Simulation summary

melt-quenched amorphous InGaZnO4 (quench rate 3 K/ps), O atom (bonded to 2 In and 1 Ga at 1.86 to 2.08 Å), defect-free, quenched sample 7 by r2SCAN (remark: such values missed their lab check; a learned potential made the glass) -> ¹⁷O quadrupolar coupling constant C_Q 4.72 MHz, η_Q 0.15
non-crystalline In–Ga–Zn oxide with [In]:[Ga]:[Zn] = 2:1:1, O atom (bonded to 2 In and 1 Ga; 3.73 Å from the defect) at interstitial H (charge -1; as a hydroxyl; nearest metals Zn at 2.5 Å, Zn at 2.6 Å, Ga at 2.7 Å, In at 2.8 Å and Ga at 3.0 Å) by LAK on r2SCAN geometries (remark: such values missed their lab check; a learned potential made the glass; the structure isn't a minimum in HSE06; metals trap two of the electrons, and in HSE06 such forms are almost never as stable as charge +1; includes a lasting rearrangement of the glass) -> ¹⁷O quadrupolar coupling constant C_Q -3.95 MHz
amorphous In-Ga-Zn oxide (In:Ga:Zn = 2:3:1), O atom (bonded to 2 Ga and 2 Zn; 3.15 Å from the defect) at an O vacancy (charge +2; the missing O was bonded to 1 In and 2 Ga; nearest metals Ga at 2.2 Å, In at 2.3 Å, Ga at 2.4 Å, Ga at 3.4 Å and Zn at 3.5 Å) by HSE06 on r2SCAN geometries (remark: such values missed their lab check; a learned potential made the glass) -> ¹⁷O quadrupolar coupling constant C_Q 2.40 MHz
amorphous In-Ga mixed oxide with a molar In-to-Ga ratio of 1:1, O atom (bonded to 1 In and 2 Ga at 1.87 to 2.07 Å), defect-free, quenched sample 3 by HSE06 on r2SCAN geometries (remark: such values missed their lab check; a learned potential made the glass) -> ¹⁷O quadrupolar coupling constant C_Q 5.31 MHz
non-crystalline In–Ga–Zn oxide with [In]:[Ga]:[Zn] = 1:1:2, O atom (bonded to 1 In and 3 Zn at 1.97 to 2.25 Å), defect-free, quenched sample 3 by r2SCAN with semicore states (remark: such values missed their lab check; a learned potential made the glass) -> ¹⁷O quadrupolar coupling constant C_Q -4.62 MHz